tetragonal PbTiO3 (space group P4mm), Cr on Pb's site by HSE (remark: less sure for a partly filled d or f shell; the host's gap is unsure; this method missed its lab check) → transition level ε(3+/+) measured from the VBM 0.76 eV, transition level ε(3+/+) measured down from the CBM 2.39 eV, transition level ε(+/0) measured from the VBM 1.23 eV, transition level ε(+/0) measured down from the CBM 1.92 eV
C on S's site beside C on S's site in the same plane in free-standing monolayer 2H-MoS2 by rev-vdW-DF2 (remark: such values missed their lab check) → transition level ε(−/2−) measured from the VBM 2.38 eV, transition level ε(−/2−) measured down from the CBM -0.66 eV, (-1/-2) transition level referenced to vacuum -3.78 eV
Nb(NMe2)5 adsorbed on bare Cu(111), molecular adsorption, coverage 0.67 nm⁻² by r²SCAN+rVV10 → energy cost of deforming the surface to its adsorbed geometry 0.00 eV, molecular deformation energy on adsorption 0.05 eV, adsorbate-surface interaction energy E_int at the adsorbed geometry -1.28 eV, nonlocal dispersion contribution to the adsorption energy -0.83 eV
pyrrolidine adsorbed on hydroxylated α-Al2O3(0001), with 15.3 bridging OH per nm², coverage 0.73 per nm², intact by HSE06-D3//r²SCAN+rVV10 (remark: not checked against measurements) → adsorbate binding energy Eb (more negative = stronger binding) -0.75 eV
HfCuSi2 (space group P4/nmm), r²SCAN geometry by r²SCAN + Boltzmann transport with a constant mean free path (remark: this method missed its lab check) → ordinary low-field Hall coefficient RH for B ∥ a at 295 K (negative for electrons) 6.46 ×10⁻¹⁰ m³/C, weak-field ordinary Hall constant at 295 K for a c-axis field (positive if hole-like) 1.57 ×10⁻¹⁰ m³/C, orientationally averaged weak-field ordinary Hall coefficient at 295 K 4.83 ×10⁻¹⁰ m³/C
aluminum nitride (space group P63mc), ordered substitutional alloy with Ca occupying 1/8 of the Al sites, wurtzite structure, neutral Al7CaN8 cell of symmetry Cm by RPBE → mean lattice parameter ⟨a⟩ (host-cell basis) 3.227 Å, mean lattice constant b (of the host's cell) 3.212 Å, average lattice constant ⟨c⟩ in terms of the host cell 5.174 Å, mean cell angle β (of the host's cell) 90.62 degrees, mean cell angle γ (of the host's cell) 119.84 degrees
Si dangling bond (backed by two N and one O) with added F near the interface of Si2N2O on Si(001), d_int = 3.4 Å (in a-Si2N2O, from interface #2) by HSE (remark: one site in one model; shallow levels aren't counted; a lower structure may be missing) → stable charge state throughout the Si band gap 0.00 e
reaction RuCp2* → Ru(Cp)* + (Cp)* on Ru(10-15) precovered with 1.8 (Cp) per nm², 1.69 nm² surface supercell by harmonic transition-state theory on RPBE//rev-vdW-DF2 (remark: the barrier may be too high, as the path starts above the reactants' lowest state; may be too fast, as any rise to the separated fragments isn't counted) → log10 of the reactive sticking probability at 300 °C, assuming no blocking by the layer -19.1
single silver adatom on suspended monolayer WS2 (1H polytype) without defects, at its landing site by r²SCAN+rVV10 (remark: this method missed its lab check) → perpendicular distance from the mid-plane of the sheet 3.66 Å
SiO2(101) (α-cristobalite, OSiMe3: 2.4 nm⁻², OH: 2.4 nm⁻²), F atom (bonded to C of the surface) of reacted ClF3 (split into CH3Cl (with CH3 from the slab, with no bond to the surface), CH3F (with CH3 from the slab, with no bond to the surface) and 2 × F (on Si)), surface coverage 0.61 nm⁻² by HSE06 ΔSCF on r²SCAN+rVV10 geometries (remark: its lab check passed, but had no case like this; one of several forms of this termination; other products may be lower) → F 1s binding energy (referenced to the vacuum level of the adsorbate-free surface, calibrated to one measured line) 691.55 eV
gaseous TiCl3(NCO), name: trichloro(isocyanato)titanium by ωB97M-V//ωB97X-D3(BJ) → proportion of N 2p character in the vertically ionised molecular orbital 45 %, proportion of Cl 3p character in the vertically ionised molecular orbital 26 %, proportion of O 2p character in the vertically ionised molecular orbital 24 %, root-mean-square orbital radius r_rms of the electron removed by vertical ionization 2.2 Å
gas-phase dissociative ionization e⁻ + HfCp2H → HfCp2⁺ + H + 2 e⁻ by ωB97M-V//ωB97X-D3(BJ) (remark: not checked against measurements) → thermochemical reaction threshold ΔE(0 K) 8.68 eV
gas-phase reaction IrH(CO)4 → IrH(CO)3 + CO by a collision-limit estimate on ωB97M-V//PBE0-D3(BJ) with Lindemann falloff (remark: not checked against measurements) → log10 of the upper limit to the rate constant in s⁻¹ at 300 °C in 100 Pa of N2 5.4
tungsten disilicide, step edge parallel to [1-11] between (110) terraces, C11b structure, unreconstructed, one layer high, from the vicinal (2 1 -1) surface with terraces 5.9 Å wide, second lowest-energy edge termination in PBEsol at midway chemical potentials, whose least coordinated atom is Si with 5 neighbours, with 1 more Si atom per period than the crystal and its terraces would have, for the Si atom with 7 neighbours within 3.13 Å by GGA-PBEsol → outward relaxation perpendicular to the vicinal surface relative to the bulk-terminated position -0.04 Å, mean bond-length relaxation (d − d_bulk)/d_bulk -0.2 %
gaseous Ga(NH2)3, name: triamidogallium by r²SCAN-D4//ωB97X-D3(BJ) (remark: this method's mean absolute error is over its lab check's limit) → IE_v 8.53 eV
a free-standing (111) film of 5 cation layers cut from cubic (fluorite, Fm-3m) CeO2, with 1 × (O replaced by 2 F) on each face per 51 Å² cell by PBEsol on r²SCAN+rVV10 geometries (remark: not checked against measurements) → surface energy γ (mean of both faces, relative to the crystal and free HF and H2O at 0 K) 0.35 J/m^2, energy relative to the bulk cubic (fluorite, Fm-3m) phase and free HF and H2O at 0 K 111.0 meV per cation, E(products) − E(reactants) per O replaced by 2 F when the clean slab reacts with HF and liberates H2O -1.522 eV, unsigned vacuum potential jump ΔV_vac between opposite faces 0.00 eV